RPBE ΔSCF on r2SCAN+rVV10 geometries predicts that a surface Mo atom (bonded to 10 Mo, and to Si of the adsorbate; level with the adsorbate-free surface's top heavy atom; one of 4 alike) beside reacted SiCl2 (split into Si (on Mo) and 2 × Cl (on Mo)) on bare Mo(110) (coverage 0.89 per nm²) (remark: its lab check passed, but had no case like this; other products may be lower) has a BE(Mo 3d5/2) relative to the Fermi edge with single-line experimental calibration of 227.64 eV and a ΔE_B(Mo 3d5/2) relative to the substrate line of -0.26 eV.